Simulation summary

- Ta on Zr's site in amorphous Zr41Si11N48, mean over sites: PBEsol on r2SCAN geometries (remark: not checked against measurements; a learned potential made the glass; sites were chosen for an easy hop of the host's atom) binding energy to a neighbouring Zr vacancy (positive if they attract) -0.03 eV
- W_Zr substitutional defect in amorphous Zr41Si11N48, mean value over the sites sampled: DFT-r2SCAN (remark: not checked against measurements; a learned potential made the glass; sites were chosen for an easy hop of the host's atom) binding energy to a neighbouring Zr vacancy (positive if they attract) 0.19 eV, activation energy of the vacancy hop relative to Zr's own (barrier difference less binding) -0.32 eV
- Y_Zr substitutional defect in amorphous ZrB2, mean value over the sites sampled: DFT-r2SCAN (remark: not checked against measurements; a learned potential made the glass; sites were chosen for an easy hop of the host's atom) binding energy to a neighbouring Zr vacancy (positive if they attract) 0.16 eV, barrier to hop into a neighbouring Zr vacancy 0.92 eV, activation energy of the vacancy hop relative to Zr's own (barrier difference less binding) -0.68 eV